Calculated properties

compound  symmetry  system  functional  remark  result
rutile TiO2  P42/mnm  Os on the Ti site, charge +2, spin 1, about C2h symmetry  HSE06  -  sum of O atomic spin populations 0.59 electrons; sum of Os atomic spin populations 1.33 electrons; sum of Ti atomic spin populations 0.08 electrons
oxidation in water of the germanium–hydrogen bond of GeH(GeH3)(OH)-H, a cluster representing germanium, by H2O2  -  3 further explicit waters, etchant at 1 mol/L, multistep oxidation  ωB97M-V/SMD//B3LYP-D4  this method missed its lab check  electronic energy change on forming the reactant complex from the isolated reactants -36.3 kJ mol⁻¹; E_elec rel. to isolated reactants (TS1, Ge-O formation, 2 × H transfer) 44.4 kJ mol⁻¹; electronic energy of the adduct intermediate relative to the separated reactants 44.1 kJ mol⁻¹; electronic energy of transition state 2 with respect to the isolated reactants, H-O formation, Ge-H cleavage and O-O cleavage 107.5 kJ mol⁻¹; electronic energy ΔE of the product complex referenced to the free reactants -424.3 kJ mol⁻¹